DFT results

| crystal | symmetry | system | method | remark | result |
|---|---|---|---|---|---|
| Hf<sub>5</sub>Zn (110) | P4/mmm | 6.7 Å film | HSE03 | - | average DOS within approximately ±0.2 eV of the Fermi level 1.208 states/eV per atom |
| PdCu<sub>4</sub> | P4<sub>2</sub>/m | Li<sub>Cu</sub> (site 2 of 4), 1 in 32 | DFT-r2SCAN | - | average DOS within approximately ±0.4 eV of the Fermi level 0.295 states/eV per atom |
| Sc<sub>2</sub>HfNiCu<sub>2</sub>Al<sub>3</sub> (010) | Amm2 | 12.0 Å film | DFT-r2SCAN | - | average DOS within approximately ±0.2 eV of the Fermi level 0.596 states/eV per atom |
| YPt<sub>2</sub>GaGe | P4/nmm | - | BEEF-vdW | doubtful: it includes the strain energy of another functional's geometry | heat of formation -0.86 eV per atom |
| Pd7Au | Fm-3m | Ni substituting for Pd (next to 2 Au and 10 Pd), 1 in 28 | DFT-HSE06 | doubtful | net magnetic moment of the simulation cell (spin only) 12.28 Bohr magnetons |
| Pt<sub>2</sub>Sn<sub>3</sub> | P6<sub>3</sub>/mmc | Sc<sub>Sn</sub> (10-fold site), 16.7% Sc | HSE12s | - | average DOS within approximately ±0.4 eV of the Fermi level 0.236 states/eV per atom |
| Ag<sub>2</sub>In<sub>3</sub> | P4/mbm | - | mBEEF | doubtful | average DOS within approximately ±0.2 eV of the Fermi level 0.357 states/eV per atom |
| CuGaAl | P4/nmm | (100) surface, 22.4 Å film | optB88-vdW | - | work function 4.76 eV |
| ordered PbS<sub>0.6</sub>Se<sub>0.4</sub> (110) | C2/m | 8.0 Å film | DFT-HSE06 | - | valence band maximum below the vacuum level 4.96 eV |
| okayamalite (Ca<sub>2</sub>B<sub>2</sub>SiO<sub>7</sub>) | - | (100) surface plane, 10.6 Å film | DFT-PBEsol | - | surface energy γ 0.92 J m⁻² |
| Cs2BiCl5 | I4mm | neutral Cs interstitial, 32-atom cell, from the pure elements | DFT-HSE06 | - | ΔE<sub>f</sub> -0.91 eV |
| MgAl2O4 | I41/amd | As substituting for Mg, 1 in 4 | DFT-r2SCAN | - | unit-cell parameter a 5.774 Å; unit cell dimension c 8.188 Å; average nearest-neighbor distance at the 4-coordinate dopant site 2.123 Å; atomic volume change ΔΩ/Ω<sub>0</sub> 3.572 % |